DFT results

ErNi9In2 (P4/mbm) | PBE | lattice parameter a: 8.209 Å | unit-cell edge length c: 4.820 Å [expt.: a = 8.19, c = 4.801 Å (YNi9In2 type)]